DFT results

When an O atom (bonded to 3 In and 1 Ga; 3.29 Å from the defect) at an O vacancy (charge +2; the missing O was bonded to 1 In, 1 Ga and 1 Zn; nearest metals Zn at 2.3 Å, In at 3.3 Å, Ga at 3.3 Å and In at 3.6 Å) in low-density a-InGaZnO$_{4}$ model with ρ = 4.75 g·cm⁻³ is calculated with HSE06 on r2SCAN geometries (remark: such values missed their lab check; a learned potential made the glass), the ¹⁷O quadrupolar coupling constant C_Q is -4.26 MHz.
We ran scalar-relativistic r2SCAN on the W–Hg pair (neutral atoms, isolated) (lowest electronic state found, spin-unrestricted) and found that its N↑ − N↓ at 1.1 Å separation is 4, its N↑ − N↓ at 1.2 Å separation is 4, its N↑ − N↓ at 1.3 Å separation is 4, its N↑ − N↓ at 1.4 Å separation is 4, its N↑ − N↓ at 1.5 Å separation is 4 and its N↑ − N↓ at 1.6 Å separation is 4.
When $\mathrm{F_{O}}$ in rutile (TiO$_{2}$) is calculated with DFT (r2SCAN), the fluorine Bader net charge at a total defect charge of +1 is -0.78 e.
When the Σ3 [1$\bar{1}$0] (77$\bar{5}$)/($\bar{1}$ $\bar{1}$ 11) ATGB in rocksalt MgO is calculated with hybrid DFT (HSE06) (remark: not checked against measurements; a lower structure may exist), the interfacial work of separation is 1.62 J m⁻².
When the ($\mathrm{F_{O}}$ + $\mathrm{F_{O}}$) complex in sapphire (Al$_{2}$O$_{3}$) (in its lowest form at each charge) is calculated with DD-r2SCAN (remark: the pair may not be bound; its two charges lie on unlike sites or axes; not checked against measurements), the (+2/0) transition level above the valence band is 7.97 eV, the shift per unit pressure of the (+2/0) defect level measured from the valence band edge, E$_{T}$ − E$_{V}$ is 19 meV/GPa and the pressure coefficient of the (+2/0) transition level relative to the conduction band, as depth below the CBM is 31 meV/GPa.
When the crystal surface cut parallel to the (4 3 $\bar{3}$) plane of WSi$_{2}$ (C11b structure, unreconstructed, vicinal to (110)) is calculated with LDA on rescaled PBEsol geometries (remark: not checked against measurements), the surface energy is 2.79 J m⁻².
We ran r2SCAN+rVV10 on a single Rh adatom on α-cristobalite SiO2(101) with 4.9 Cl per nm² (unreacted with the surface) (remark: this method missed its lab check; rests on an intact structure that is metastable against reacting with the surface) and found that its −E$_{ads}$, relative to the free atom (positive for stable adsorption) is 1.44 eV.
We ran RPBE ΔSCF on r2SCAN+rVV10 geometries on a surface O atom (bonded to 3 Ru, and to Hf of the adsorbate; 0.1 Å above the adsorbate-free surface's top heavy atom) beside intact adsorbed HfF4 on Ru(0001)-(2×2) with 0.25 ML of O in hcp sites (coverage 0.99 per nm²) (remark: its lab check passed, but had no case like this) and found that its O 1s core-level binding energy relative to E$_{F}$ (calibrated against one experimental peak) is 530.56 eV.
When HfCl4 adsorbed on zinc-blende ZnS(110), with one H2S for each top Zn, a third of them split into SH and H (coverage 0.82 per nm², reacted: HfSH2Cl4 (with H2S from the surface, on S and Zn)) is calculated with rev-vdW-DF2//r2SCAN+rVV10 (remark: not checked against measurements; other products may be lower), the reactive adsorption energy from the gas (negative if exothermic) is -1.01 eV.
We ran r2SCAN-D4/SMD//B3LYP-D4 on the aqueous cleavage of the B-N bond of B(OH)2-NHBH2 (a cluster model of boron nitride) by water (helped by H3PO4) (3 further explicit waters, etchant at 1 mol/L, associative path) (remark: this method missed its lab check; in ωB97M-V/SMD it lies below a neighboring minimum, so is no barrier from that side) and found that its free energy of the third transition state (B-N bond breaking) with respect to the isolated reactants at 25 °C is 49.4 kJ mol⁻¹.
When phosphorus on a niobium site at a coherent twin boundary (CTB) on (112) in Nb (Im$\bar{3}$m) (after sliding sideways from the ideal structure) is calculated with PBEsol on r2SCAN geometries (remark: not checked against measurements; the reference site may not be converged), the E$_{seg}$ at the site nearest the fault plane, negative for binding is -0.198 eV and the segregation energy at the lowest-energy site near the fault (negative = bound) is -0.218 eV.
We ran RPBE//rev-vdW-DF2 on the reaction Mo(CH2CHCH2)Cp(CO)2* + O* → Mo(CH2CHCH2)(CO)2* + cyclo[CH(O)CHCHCHCH]* on Mo(321) (remark: the barrier may be far too high, as the path may not begin at the reactant's lowest pose; only an estimate, as no saddle converged) and found that its activation energy relative to the separately adsorbed reactants is 3.95 eV.
We ran r2SCAN+rVV10 on SiH3Cl adsorbed on amorphous Si3N4 with 4.3 NH2 and 4.3 NH per nm² (1.16 nm² cell) (remark: not checked against measurements; one patch of a glass that a learned potential made; the slab has a lower form) and found that its energy change on adsorption of the intact molecule (negative if bound) is -0.85 eV.
When Ti2InC (P63/mmc) ((10-11) top surface, current in that plane and perpendicular to [-12-10], single crystal with fully diffuse surfaces) is calculated with r2SCAN + a Boltzmann size-effect model (remark: not checked against measurements; its bulk resistivity comes from a calculation that missed its lab check), the ρ$_{film}$ (5 nm, 295 K) is 111 μΩ·cm, the ρ$_{film}$ (10 nm, 295 K) is 78.1 μΩ·cm and the ρ$_{film}$ (20 nm, 295 K) is 60.1 μΩ·cm.
We ran rev-vdW-DF2 on the reaction CH3N(CH2)CH2CN(CH3)CH3* + O* → CH3N(CH)CH2CN(CH3)CH3* + OH* on Ni(111) (remark: this method missed its lab check) and found that its activation energy relative to the separately adsorbed reactants is 1.37 eV.
When an O atom (neighbours Ga at 1.92 Å (which has 4 O), Ga at 1.94 Å (4 O), In at 2.34 Å (5 O), In at 2.39 Å (6 O); 3.1 Å from the defect) at an O vacancy (charge +1; the missing O was bonded to 1 In, 1 Ga and 1 Zn; nearest metals Ga at 2.0 Å, Zn at 2.0 Å, In at 2.9 Å, Ga at 3.1 Å and Ga at 3.2 Å) in amorphous 1:2:1 indium-gallium-zinc oxide is calculated with DFT (r2SCAN) (remark: not checked against measurements; a learned potential made the glass; this form is never the stable one in HSE06), the isotropic ¹⁷O hyperfine constant a$_{iso}$ is -26.2 MHz, the smallest-magnitude ¹⁷O A-tensor principal component is -17.3 MHz, the ¹⁷O hyperfine tensor eigenvalue of second-largest magnitude is -17.6 MHz and the principal ¹⁷O HFCC (largest in magnitude) is -43.6 MHz.